Computed values

harmonic transition-state theory on r2SCAN+rVV10//rev-vdW-DF2 gives the reaction CHCHC* → C2H2* + C* on Al-terminated θ-CuAl2(001) (remark: the same calculation in rev-vdW-DF2 missed its lab check on barriers) a log10 k_f(200 °C) in s⁻¹ of 2.2, a log10 k_f(300 °C) in s⁻¹ of 4.0, a log10 k_f(400 °C) in s⁻¹ of 5.3 and a log10 of the backward rate constant in site⁻¹ s⁻¹ at 300 °C and unit coverages of 7.1.
harmonic transition-state theory on r2SCAN+rVV10//rev-vdW-DF2 predicts that CNH2* dissociation to CNH* + H* on the NiAl(110) surface exposing both Al and Ni (remark: the same calculation in rev-vdW-DF2 missed its lab check on barriers) has a log10 k_f(200 °C) in s⁻¹ of 1.0, a log10 k_f(300 °C) in s⁻¹ of 3.0, a log10 k_f(400 °C) in s⁻¹ of 4.4 and a log10 of the backward rate constant in site⁻¹ s⁻¹ at 300 °C and unit coverages of -0.3.
harmonic transition-state theory on optB88-vdW//rev-vdW-DF2 predicts that the breakup of surface-bound SiClOC(CH3)(CHC(CH3)(O)) into surface-bound acac and SiCl fragments on the PtSi(011) slab terminated by silicon (bulk cell edges b < a < c) (acac: acetylacetonate) (remark: the same calculation in rev-vdW-DF2 missed its lab check on barriers; the barrier may be too low, as DFT didn't follow the whole path) has a log10 k_f(200 °C) in s⁻¹ of -2.7, a log10 k_f(300 °C) in s⁻¹ of 0.4, a log10 k_f(400 °C) in s⁻¹ of 2.6 and a log10 of the backward rate constant in site⁻¹ s⁻¹ at 300 °C and unit coverages of 4.6.
harmonic transition-state theory on rev-vdW-DF2 predicts that the reaction Mo(NH2)Cp2* → MoCp2* + NH2* on Mo/N-terminated β-Mo2N(001) (remark: this method missed its lab check on barriers) has a log10 k_f(200 °C) in s⁻¹ of 8.3, a log10 k_f(300 °C) in s⁻¹ of 9.2, a log10 k_f(400 °C) in s⁻¹ of 9.8 and a log10 of the backward rate constant in site⁻¹ s⁻¹ at 300 °C and unit coverages of 6.6.
harmonic transition-state theory on RPBE//rev-vdW-DF2 gives the reaction Ta((CH3)3CN)(CH3NCH2)(N(CH3)2)2* → Ta((CH3)3CN)(N(CH3)2)2* + CH3NCH2* on Si-terminated TaSi2(10-12) a log10 k_f(200 °C) in s⁻¹ of 0.5, a log10 k_f(300 °C) in s⁻¹ of 2.6, a log10 k_f(400 °C) in s⁻¹ of 4.1 and a log10 of the backward rate constant in site⁻¹ s⁻¹ at 300 °C and unit coverages of -3.2.
harmonic transition-state theory on optB88-vdW//rev-vdW-DF2 predicts that the elementary step SiCl3N(C(CH3)(NCH3))(CH3)* → SiCl2N(C(CH3)(NCH3))(CH3)* + Cl* on CsCl-structured RuSi(110) with mixed Ru/Si termination (remark: the same calculation in rev-vdW-DF2 missed its lab check on barriers; an adsorbed state has a lower form, perhaps behind a barrier; a lower, chelated state may have been missed) has a log10 k_f(200 °C) in s⁻¹ of 4.9, a log10 k_f(300 °C) in s⁻¹ of 6.1 and a log10 k_f(400 °C) in s⁻¹ of 7.0.
harmonic transition-state theory on rev-vdW-DF2 predicts that CCHCHCC* → CHCC* + CHC* on Ru(10-15) (remark: this method missed its lab check on barriers) has a log10 k_f(200 °C) in s⁻¹ of 2.8, a log10 k_f(300 °C) in s⁻¹ of 4.6, a log10 k_f(400 °C) in s⁻¹ of 5.9 and a log10 of the backward rate constant in site⁻¹ s⁻¹ at 300 °C and unit coverages of 2.9.
harmonic transition-state theory on rev-vdW-DF2 gives the reaction Ni(iPr-dad)2* → Ni(CH3CH(CH3)NCHCNCH(CH3)CH3)(iPr-dad)* + H* on Si-terminated NiSi2(111) (iPr-dad: 1,4-diisopropyl-1,4-diazabutadiene) (remark: this method missed its lab check on barriers) a log10 k_f(200 °C) in s⁻¹ of 1.0, a log10 k_f(300 °C) in s⁻¹ of 3.1, a log10 k_f(400 °C) in s⁻¹ of 4.5, a log10 of the backward rate constant in site⁻¹ s⁻¹ at 300 °C and unit coverages of -15.5 and a log10 of the fraction of gas-phase collisions with the surface that lead to reaction at 300 °C of -5.0.
harmonic transition-state theory on optB88-vdW//rev-vdW-DF2 gives Rh(CH2CHCH2)3* → Rh(CH2CHCH2)2(CH2CHCH)* + H* on Rh(111) with 5.1 × 10¹⁴ H atoms/cm² present beforehand (periodic surface cell of 1.57 square nanometres) (remark: the same calculation in rev-vdW-DF2 missed its lab check on clean surfaces' barriers; may be too fast, as any rise to the separated fragments isn't counted) a log10 k_f(200 °C) in s⁻¹ of 7.2, a log10 k_f(300 °C) in s⁻¹ of 8.2 and a log10 k_f(400 °C) in s⁻¹ of 8.9.
harmonic transition-state theory on r2SCAN+rVV10//rev-vdW-DF2 predicts that the reaction Al(N(CH3)2)(CH3)* → Al(N(CH3)2)* + CH3* on Al/Sc-terminated Al3Sc(111) (remark: the same calculation in rev-vdW-DF2 missed its lab check on barriers) has a log10 k_f(200 °C) in s⁻¹ of -0.8, a log10 k_f(300 °C) in s⁻¹ of 1.6, a log10 k_f(400 °C) in s⁻¹ of 3.3 and a log10 of the backward rate constant in site⁻¹ s⁻¹ at 300 °C and unit coverages of 5.7.
harmonic transition-state theory on RPBE//rev-vdW-DF2 predicts that the reaction Ir(MeCp)(chd)* + O* → Ir(MeCp)* + cyclo[CH(O)CHCH2CH2CHCH]* on Ir(111) (chd: 1,3-cyclohexadiene) (remark: the path may rise further; only an estimate, as no saddle converged) has a log10 of the forward rate constant in site⁻¹ s⁻¹ at 200 °C and unit coverages of 1.8, a log10 of the forward rate constant in site⁻¹ s⁻¹ at 300 °C and unit coverages of 3.9, a log10 of the forward rate constant in site⁻¹ s⁻¹ at 400 °C and unit coverages of 5.3 and a log10 of the backward rate constant in site⁻¹ s⁻¹ at 300 °C and unit coverages of -12.1.
harmonic transition-state theory on RPBE//rev-vdW-DF2 predicts that CHCHO(ads) → C2H2(ads) + O(ads) on the Mo(111) surface has a log10 k_f(200 °C) in s⁻¹ of 3.4, a log10 k_f(300 °C) in s⁻¹ of 5.0, a log10 k_f(400 °C) in s⁻¹ of 6.2 and a log10 of the backward rate constant in site⁻¹ s⁻¹ at 300 °C and unit coverages of -1.7.